Simulation summary

[r2SCAN on r2SCAN+rVV10 geometries] Tc-doped 2H-WSe2 (P63/mmc) with 4.17% of W sites substituted (6.7×10²⁰ cm⁻³), bulk, supercell with neutral dopants, fixed undoped r2SCAN+rVV10 lattice, Wyckoff site symmetry mm2, spin-orbit coupling omitted (remark: not checked against measurements; another form is close in energy, and other methods may prefer it): mean energy of the majority-spin Tc d level in the conduction band above the valence band edge = 1.67 eV, lower band edge of the majority-channel Tc d resonance in the conduction band with respect to the VBM = 1.28 eV, upper edge of the majority-spin Tc d band in the conduction band, above the VBM = 2.20 eV, majority-channel occupation of the conduction-band Tc d level = 0.0 %, localisation on the Tc atom of the majority-spin Tc d band in the conduction band = 32 %
[PW6B95-D3(BJ)//ωB97X-D3(BJ)] exit-channel complex of the gas-phase ZrH3F + SiH4 → ZrH4 + SiH3F ligand exchange, total electron spin 0 (remark: not checked against measurements): 298 K enthalpy referenced to the isolated reactants = 47.4 kJ/mol
[LAK on r2SCAN geometries] amorphous In-Ga-O with In:Ga = 1:2, O atom (bonded to 2 In and 1 Ga; 2.90 Å from the defect) at interstitial H (charge +1; as a hydroxyl; nearest metals Ga at 2.2 Å, Ga at 2.4 Å, Ga at 2.5 Å, In at 2.9 Å and Ga at 3.3 Å) (remark: such values missed their lab check; a learned potential made the glass): C_Q(¹⁷O) = 5.57 MHz
[LDA on PBEsol geometries] Mo in Im-3m, Rh randomly substituted for Mo, 12.0 defects per 100 lattice sites: N(EF) = 0.80 states/(eV atom)
[rev-vdW-DF2] the reaction IrCp(CO)2* → Ir(cyclo[CCHCHCHCH])(CO)2* + H* on Ir(111) precovered with 1.9 (Cp) per nm², 1.61 nm² cell (remark: this method missed its lab check on clean surfaces' barriers; the layer has a lower arrangement that the search missed): transition-state level on the energy profile, with the gas-phase reactant as zero = -2.49 eV, coverage-induced shift of the transition-state energy from its clean-surface value, both relative to the gas phase = 0.37 eV
[HSE06 ΔSCF] amorphous Al2O3 on an amorphous SiO2 substrate, O atom (bonded to 1 Si at 1.69 Å and 2 Al at 1.85 to 1.94 Å; 4.7 Å from the defect's centre; 0.8 Å into the amorphous Al2O3 from the interface) at an O vacancy (charge +1; spin moment 1 μB; 2.6 Å into the amorphous Al2O3 from the interface) in a stack (remark: atoms' shifts narrowly missed their lab check; one small model of the interface; the mean of any spin-split line): O 1s binding energy shift relative to the average inside the defect-free amorphous Al2O3 = 1.84 eV
[r2SCAN] In-Ga-Zn oxide (amorphous, 1:4:1 metal atomic ratio), O atom (bonded to 1 Ga and 2 Zn; 2.75 Å from the defect) at an O vacancy with one H 3.1 Å away (charge -1; as H on metal; the missing O was bonded to 3 Ga; the metals nearest to the vacant site are Ga at 1.6 Å, Ga at 2.3 Å, Ga at 2.6 Å, Ga at 3.0 Å and Zn at 3.2 Å) (remark: not checked against measurements; a learned potential made the glass; it may ionize in a larger cell; metals trap two of the electrons, and in HSE06 such forms are almost never as stable as charge +1; includes a lasting rearrangement of the glass; without the cell's charged background, about 0.2 eV higher per unit of positive charge; with the core hole its sign may differ): ΔEB(O 1s, initial state) with respect to the pristine-film O average = -0.52 eV, initial-state O 1s core-level binding energy shift relative to the same atom in the defect-free structure = -0.13 eV
[LAK ΔSCF on r2SCAN geometries] amorphous In-Ga-O with In:Ga = 2:1, In atom (neighbours O at 2.08, 2.16, 2.20 and 2.29 Å; H at 1.73 Å; nearest metal In at 3.26 Å; 1.73 Å from the defect) at two interstitial H from a split H2 (charge 0; as one H on metal and a hydroxyl; the metals nearest to either H are In at 1.7 Å, Ga at 2.5 Å, In at 2.7 Å, In at 2.8 Å and In at 3.0 Å) (remark: not checked against measurements; a learned potential made the glass): In 3d core-level shift (CLS) from the mean In binding energy in the pristine film = -0.09 eV
[r2SCAN+rVV10] 2H-MoSe2, Be incorporated on the Mo sublattice (BeMo): Bader charge of the Be atom in charge state 0 = 1.63 e, Bader charge of the Be atom in charge state -1 = 1.63 e, Bader charge of the Be atom in charge state -2 = 1.63 e
[HSE06] self-trapped holes (a peroxide at charge +2) in amorphous Ga-Zn oxide (Ga:Zn = 1:2) (remark: a learned potential made the glass; not checked against measurements, and a related check on crystals missed): standard deviation among valence-band-edge sites of the +2/0 charge-state transition level = 0.27 eV, site-to-site standard deviation of the +2/0 thermodynamic transition level measured from the valence band maximum (sites at the valence band edge) = 0.29 eV
[r2SCAN] Al2Au in Fm-3m, unsupported 2.97-nm-thick nanosheet with (110) faces, made, 14-layer slab at 300 K, current in the [001] direction (remark: not checked against measurements): conductance per unit width in the ballistic limit = 23.3 G₀/nm, ballistic conductance per unit area = 0.608 ×10¹⁵ S/m², ballistic conductance per unit area relative to bulk = 0.829, conductivity relative to bulk at the same constant relaxation time = 0.593
[r2SCAN] V on Ti's site in amorphous TiB2, mean over sites (remark: a learned potential made the glass): QB(V) = 1.11 e, Bader atomic volume of V = 9.9 Å^3, magnetic moment of V = 0.2 Bohr magnetons, first-neighbour distance of the V atom = 2.19 Å
[r2SCAN] Ga2O3 in the amorphous state, Ga atom (with a share of the trapped electrons; neighbours O at 1.95, 1.97 and 1.98 Å; nearest metal Ga at 2.47 Å; 2.58 Å from the defect) at interstitial H (charge -1; as a hydroxyl; nearest metals Ga at 2.4 Å, Ga at 2.4 Å, Ga at 2.6 Å, Ga at 2.6 Å and Ga at 2.6 Å) (remark: such values missed their lab check; a learned potential made the glass; metals trap two of the electrons; includes a lasting rearrangement of the glass): ⁷¹Ga NMR quadrupolar coupling parameter C_Q = -23.5 MHz, ηQ = 0.44
[r2SCAN] amorphous In-Ga-O with In:Ga = 3:1, O atom (neighbours In at 2.22 Å (which has 5 O), In at 2.22 Å (5 O), In at 2.23 Å (5 O), In at 2.25 Å (6 O); 2.55 Å from the defect) at an O vacancy holding one H (charge +1; as H on metal; the missing O was bonded to 4 In; nearest metals In at 2.0 Å, In at 2.2 Å, In at 2.4 Å, In at 2.6 Å and In at 3.3 Å) (remark: such values missed their lab check; a learned potential made the glass): C_Q(¹⁷O) = -2.07 MHz, ηQ = 0.63
[PW6B95-D3(BJ)//ωB97X-D3(BJ)] exchange reaction RuCl4(g) + AlI3(g) → RuCl3I(g) + AlClI2(g) (remark: not checked against measurements; a ground state's spin is unsure): singlet TS enthalpy at 298 K with respect to the isolated reactants (step 2 of 2) = -95.7 kJ/mol
[HSE06] diamond (C), Se substitutional (SeC), q = +1, S = 1/2, approximate Cs symmetry: sum of C atomic spin populations = 0.74 electrons, sum of Se atomic spin populations = 0.26 electrons
[PBEsol on HSE06 geometries] 4H-CSi, vanadium incorporated on the Si sublattice, 4H polytype, charge -1, spin 1, on the quasi-cubic site of Si, about C3v symmetry, nucleus: V with 4 C at 2.02 to 2.06 Å, part of the defect and with the most spin: spin-up minus spin-down electron count in the atom's Voronoi cell = 1.700 electrons
[LAK on r2SCAN geometries] In-Ga-Zn oxide (amorphous, 3:1:1 metal atomic ratio), In atom (neighbours O at 2.14, 2.17, 2.24, 2.26 and 2.28 Å; H at 1.83 Å; nearest metal Ga at 3.01 Å; 1.83 Å from the defect) at an O vacancy holding one H (charge 0; as H on metal; the missing O was bonded to 3 In; nearest metals In at 2.0 Å, In at 2.1 Å, In at 2.1 Å, Ga at 3.5 Å and In at 3.8 Å) (remark: a learned potential made the glass; it may ionize in a larger cell; this form is never the stable one in HSE06): s-channel spin population in the atom's projector augmented-wave sphere = 0.005 electrons, l = 1 projected spin population in the atom's PAW augmentation sphere = 0.007 electrons, on-site d spin population (PAW sphere) = 0.003 electrons
[PBEsol ΔSCF on r2SCAN+rVV10 geometries] monoclinic HfO2(001) hydroxylated to 7.6 bridged OH groups/nm², C atom (bonded to H, 2 C and Hf) of intact adsorbed HfCp(NMe2)3, adsorbed at a surface density of 0.95 × 10¹⁴ per cm² (remark: not checked against measurements; partly dissociated, with a bond stretched by over 18%; at best metastable, as a reacted form is lower): ΔEB(C 1s) vs. C bonded to H, 2 C and Hf in HfCp(NMe2)3(g) = -1.32 eV
[r2SCAN on r2SCAN+rVV10 geometries] clean (10-10) surface of GaN, surface Ga atom (bonded to 3 N, and to C of the adsorbate; 0.1 Å above the adsorbate-free surface's top heavy atom; one of 2 alike) beside intact adsorbed hexafluorobutadiene, adsorbed at a surface density of 1.01 × 10¹⁴ per cm²: Ga Bader charge (ground state) = 1.46 e, atoms-in-molecules (AIM) charge on Ga with the core vacancy present and its charge counted = 1.70 e
[PBEsol on rescaled r2SCAN geometries] Cu in Fm-3m, V-N pair (V on Cu's site and interstitial N), 108-site supercell, 4.08 Å apart, sharing 1 host neighbour, N beside 6 Cu (remark: not checked against measurements; may not be converged with the k-mesh): Eb (positive if bound) = 0.022 eV
[harmonic transition-state theory on r2SCAN+rVV10//rev-vdW-DF2] SiF3* → SiF2* + F* elementary reaction on Si-terminated ZrSi2 ((021) facet, axes c < a < b) (remark: the same calculation in rev-vdW-DF2 missed its lab check on barriers; the barrier may be too low, as DFT didn't follow the whole path): log10 k_fwd (s⁻¹) at 200 °C = -0.3, log10 k_fwd (s⁻¹) at 300 °C = 2.1, log10 k_fwd (s⁻¹) at 400 °C = 3.7, log10 of the backward rate constant in site⁻¹ s⁻¹ at 300 °C and unit coverages = 2.3
[RPBE on r2SCAN geometries] Ni2Si in Pnma, vacancy-assisted Ta migration, substitutional on the Ni site, paired with a Ni vacancy, b < a < c setting, chemical potentials limited by the elemental phases or spontaneous vacancy formation, competing compounds neglected (remark: the same calculation in r2SCAN missed its lab check; diffusion in real samples may be far faster): activation energy for diffusion including vacancy formation in the nickel-rich limit = 2.49 eV, activation energy for diffusion including vacancy formation in the silicon-rich limit = 1.71 eV
[HSE06] Al2AsSb in P-4m2, H incorporated on the As sublattice (HAs), atomically ordered alloy, each species in equilibrium with its pure elemental phase (remark: a lower state may be missing; not checked against measurements): defect formation energy at the valence band maximum (q = +2) = 2.58 eV